alpha-Al2O3 in R-3c, Rh on Al's site, charge -1, spin 1/2, about C1 symmetry, nucleus: Rh with 6 O at 2.03 to 2.21 Å, part of the defect and with the most spin by r2SCAN on HSE06 geometries (remark: transition-metal guests' couplings missed their lab check; the orbital term is left out, and may be large) → isotropic ¹⁰³Rh hyperfine coupling a 65.1 MHz, anisotropic ¹⁰³Rh hyperfine constant b (A∥ = a + 2b) -25.7 MHz
reaction Ru(tmm)(CO)3* → Ru(CH2C(CH)CH2)(CO)3* + H* on Ru(0001) precovered with 7.5 CO per nm², 1.59 nm² cell, tmm: trimethylenemethane by harmonic transition-state theory on RPBE//rev-vdW-DF2 (remark: may be too fast, as any rise to the separated fragments isn't counted) → log10 of the reactive sticking probability at 300 °C, assuming no blocking by the layer -22.0
amorphous TiSi2O6, one Cl2 molecule, at one cell's bottleneck, in a ring of 1 Ti, 5 Si and 6 O atoms, centred 1.86 Å from the nearest atom of the undisturbed glass, closest contact Cl to O 2.69 Å by transition-state theory on r2SCAN+rVV10 (remark: not checked against measurements; a learned potential made the glass; for the intact gas, which may also react with the glass; uncertain by an order of magnitude or more; a real film may be far more permeable) → log10(P in mol/m/s/Pa) for the given cell, dilute-gas regime, 200 °C -37.6, log10(P in mol/m/s/Pa) for the given cell, dilute-gas regime, 400 °C -31.2, log10(P in mol/m/s/Pa) for the given cell, dilute-gas regime, 900 °C -24.6
the reaction SiFI3* → SiI3* + F* on Si-terminated ZrSi2(021) (axes c < a < b) by r2SCAN+rVV10//rev-vdW-DF2 (remark: the same calculation in rev-vdW-DF2 missed its lab check; the path may rise further; only an estimate, as no saddle converged; further bonds break past the saddle; the top lies below the separated reactants or products) → ETS − EIS, with the adsorbed reactant as initial state -0.01 eV, energy of the activated complex relative to the reactant in the gas phase -0.71 eV